Y3RuI3 [P21/m] was studied in r²SCAN+rVV10, where its Fermi-level DOS including spin-orbit effects equals 0.27 per eV per atom.

Within HSE, a Ca vacancy defect in SrCaMgSbAs [Cmc21, no. 36] is found to have a transition level ε(+2/-1) measured from the VBM of 0.19 eV, a transition level ε(+2/-1) measured down from the CBM of 1.37 eV, a transition level ε(-1/-2) measured from the VBM of 0.21 eV and a transition level ε(-1/-2) measured down from the CBM of 1.35 eV.

Within r²SCAN+rVV10 with HSE06 band edges, a Si-for-Sb substitution in Ag3SbSe4 [Pmn21, no. 31] is found to have a transition level ε(0/-1) measured from the VBM of 0.05 eV and a transition level ε(0/-1) measured down from the CBM of 0.83 eV.

Within HSE, a S vacancy defect in MgZn4S5 [P3m1, no. 156] (crystallographic site 1a located at 0, 0, 0.13) is found to have a transition level ε(+2/0) measured from the VBM of 1.78 eV, a transition level ε(+2/0) measured down from the CBM of 1.67 eV, a transition level ε(0/-1) measured from the VBM of 3.22 eV, a transition level ε(0/-1) measured down from the CBM of 0.23 eV, a transition level ε(-1/-2) measured from the VBM of 3.44 eV and a transition level ε(-1/-2) measured down from the CBM of 0.01 eV.

Within HSE, a C vacancy defect in 8H-SiC [P63mc, no. 186] (Wyck. 2b, frac. coords. 1/3 2/3 0.22) is found to have a ZPL energy for hole capture by the +1 charge state of 1.68 eV, a Franck–Condon shift for hole capture at charge +1 of 0.63 eV, a mean energy of the phonons coupled to hole capture by a centre of charge +1 of 66 meV, a Huang–Rhys factor (lower bound) for hole capture in the +1 charge state of 9.5, a crossing-point barrier for nonradiative multiphonon hole capture by the center in charge state +1 of 0.44 eV and a peak photon energy emitted if hole capture by the +1 charge state is radiative of 1.05 eV.

Within HSE, Si on Hf's site next to interstitial H in HfZrO4 [Pc] (an ordered alloy) is found to have a metastable transition level ε(+1/0) measured from the VBM of 4.84 eV, a metastable transition level ε(+1/0) measured down from the CBM of 0.74 eV, a metastable transition level ε(0/-1) measured from the VBM of 2.38 eV and a metastable transition level ε(0/-1) measured down from the CBM of 3.21 eV.

Within HSE, a F vacancy defect in YOF [Pnma, no. 62] (remark: further charges may be stable) is found to have a transition level ε(+1/0) measured from the VBM of 4.52 eV, a transition level ε(+1/0) measured down from the CBM of 2.14 eV, a transition level ε(0/-1) measured from the VBM of 5.27 eV and a transition level ε(0/-1) measured down from the CBM of 1.39 eV.

A B-for-Ge substitution in GeSi7 [P-43m, no. 215] (Δμ at the growth limit of lowest defect ΔHf) was studied in r²SCAN with HSE06 band edges, where its defect formation energy with EF halfway between the VBM and CBM equals 0.76 eV.

Within r²SCAN with HSE06 band edges, a Mg-for-Y substitution in zircon-type YVO4 is found to have an E_ZPL (electron capture, initial charge 0) of 3.46 eV, a lattice reorganization energy λ (e⁻ capture, initial q = 0) of 0.67 eV, a mean phonon energy ħω for electron capture at q = 0 of 70 meV, a HR factor S, lower limit (e⁻ capture, charge state 0) of 9.6, a classical barrier for nonradiative electron capture in the 0 charge state of 2.91 eV and an Eem (radiative e⁻ capture, initial charge 0) of 2.79 eV.

A La-for-Ca substitution in Ca2Mg2GeSi [P4mm, no. 99] (crystallographic site 1a located at 0, 0, 0) was studied in r²SCAN with HSE06 band edges, where its transition level ε(+1/0) measured from the VBM equals 0.48 eV and its transition level ε(+1/0) measured down from the CBM equals 0.01 eV.

A Zr-for-La substitution in monoclinic LaTaO4 [P21/c, no. 14] was studied in HSE (remark: further charges may be stable), where its transition level ε(+2/+1) measured from the VBM equals 0.86 eV and its transition level ε(+2/+1) measured down from the CBM equals 4.17 eV.

Interstitial H in SnGeO4 [Cmmm] was studied in r²SCAN with HSE06 band edges, where its transition level ε(+1/0) measured from the VBM equals 2.95 eV and its transition level ε(+1/0) measured down from the CBM equals 0.02 eV.